Simulation summary

According to ωB97M-V//r2SCAN+rVV10 with a CCSD(T) cluster correction, the reaction O-H* + Ge2H6 → O-GeH2(GeH3)* + H2 on methylated amorphous SiO$_{2}$ as a model for SiOCH, with 2.8 Si–CH$_{3}$ nm⁻² and 1.4 OH nm⁻² (1.45 nm² cell) (remark: r2SCAN+rVV10 missed its lab check on barriers; one patch of a glass that a learned potential made; the slab may have a lower form) has a transition-state energy (relative to the separated reactants) of 1.79 eV.
At the optB88-vdW//r2SCAN+rVV10 level, the reaction Ru(dmbd)(CO)3 → Ru(dmbd)(CO)2* + CO* (Ru(dmbd)(CO)3 = tricarbonyl(2,3-dimethylbutadiene)ruthenium) at a full inhibitor layer of butanal (bound by butanal → C4H7O* + ½ H2; 3.8 per nm²), less one molecule per cell, on clean ruthenium (0001) surface (1.57 nm² cell) (remark: not checked against measurements; a higher saddle may lie on the way; an unconfirmed saddle; the inhibitors move aside, over an unknown barrier) shows a transition-state energy (relative to the separated reactants) of -2.37 eV.
According to optB88-vdW//r2SCAN+rVV10, the reaction MoO2Cl2 → MoO2Cl* + Cl* at a full inhibitor layer of 3-hexyne (bound by hexyne → C6H9* + ½ H2; 3.4 per nm²), less one molecule per cell, on clean tungsten (110) surface (1.48 nm² cell) (remark: not checked against measurements; an unconfirmed saddle) has a transition-state energy (relative to the separated reactants) of -3.99 eV and an activation barrier (from the adsorbed state) of 0.32 eV.
According to ωB97M-V//r2SCAN+rVV10, the reaction Mo(CO)6 → Mo(CO)5* + CO at a full inhibitor layer of 2,2,6,6-tetramethyl-3,5-heptanedione (enol) (bound by Hthd + OH* → C11H19O2* + H2O; 1.8 per nm²) on amorphous Al$_{2}$O$_{3}$ film surface with an areal OH density of 7.2/nm² (1.11 nm² cell) (remark: not checked against measurements; a structure isn't fully relaxed; from a constrained structure, not a true saddle; one patch of a glass that a learned potential made; the slab has a lower form) has a transition-state energy (relative to the separated reactants) of 4.18 eV and an activation barrier (from the adsorbed state) of 4.64 eV.
According to HSE06-D3(BJ)//r2SCAN+rVV10, the reaction N-H* + Ru(tmm)(CO)3 → N-Ru(CO)3(tmm·H)* (Ru(tmm)(CO)3 = tricarbonyl(trimethylenemethane)ruthenium) at a full inhibitor layer of 1,2,4-triazole (bound by triazole + NH2* → C2H2N3* + NH3; 3.4 per nm²), less one molecule per cell, on a-Si$_{3}$N$_{4}$ with 4.3 NH$_{2}$/nm² and 4.3 NH/nm² (1.16 nm² cell) (remark: not checked against measurements; its edge-sharing tetrahedra may be unusually reactive; one patch of a glass that a learned potential made; the slab has a lower form) has a transition-state energy (relative to the separated reactants) of 1.15 eV, an activation barrier (from the adsorbed state) of 1.95 eV, a shift of the transition-state energy by the inhibitor (inhibited less uninhibited surface, each at its best site) of 0.80 eV and a reaction energy (from the separated reactants to the adsorbed products) of 0.35 eV.
At the ωB97M-V//r2SCAN+rVV10 level, the reaction O-H* + HfCp2Me2 → O-Hf(C5H5)Me2* + CpH (HfCp2Me2 = bis(cyclopentadienyl)dimethylhafnium) at a full inhibitor layer of trimethoxy(propyl)silane (bound by Si(nPr)(OMe)3 + H* → SiC5H13O2* + CH4O; 2.5 per nm²), less one molecule per cell, on amorphous HfO$_{2}$ film surface with an areal OH density of 6.7/nm² (1.19 nm² cell) (remark: not checked against measurements; from a constrained structure, not a true saddle; one patch of a glass that a learned potential made) shows a transition-state energy (relative to the separated reactants) of 1.94 eV, an activation barrier (from the adsorbed state) of 3.13 eV and a shift of the transition-state energy by the inhibitor (inhibited less uninhibited surface, each at its best site) of 1.89 eV.